PBE run on ordered Hf0.25Ti0.75N [No. 166], v_Ti^0 defect (site 2 of 2), 32-atom cell finished: avg. 1NN radial relaxation around the defect (+ outward, − inward) = 0.079 Å, maximum atomic displacement in the host lattice = 0.102 Å
r2SCAN+D3(BJ) run on orthorhombic S2Si [No. 72], S_Si^0 defect, 36-atom cell finished: avg. 1NN radial relaxation around the defect (+ outward, − inward) = -0.007 Å, maximum atomic displacement in the host lattice = 0.722 Å
PBEsol run on B2 RuAl [Pm-3m], neutral Ru-on-Al antisite, 32-atom cell finished: avg. 1NN radial relaxation around the defect (+ outward, − inward) = -0.004 Å, maximum atomic displacement in the host lattice = 0.018 Å
PBEsol run on AlIn2O6Sc [No. 187], In_Al^0 defect, 40-atom cell finished: avg. 1NN radial relaxation around the defect (+ outward, − inward) = 0.177 Å, maximum atomic displacement in the host lattice = 0.186 Å